At the DFT-HSE06 level, CdTaNbO6 (#8) (remark: doubtful: it includes the strain energy of another functional's geometry) shows a mixing energy relative to CdTa2O6 and CdNb2O6 in the C2/m structure of -0.284 meV per atom.